At the r²SCAN+rVV10 level, initially bare (110)-oriented rutile TiO2 after replacement of 0.9 × 10¹⁴ O atoms/cm² with 2 F per atom removed (lateral cell area of 1.15 nm²) (remark: a rebuilt layer, which a real surface needn't reach; from a provisional projection; sensitive to the slab's thickness) shows a mean F-Ti ICOHP for added fluorine bonded to 2 Ti of -3.21 eV and an ICOBI bond index of the F–Ti bonds, averaged over added F with Ti coordination number 2 of 0.38.